Simulation summary

GeO, 2D sheet; MACE-MPA-0 (machine-learned potential); average in-plane Young's modulus of the sheet: 32.73 N/m
NbS$_{2}$, 2D sheet; PET-OMat-S (machine-learned potential); average in-plane Young's modulus of the sheet: 71.76 N/m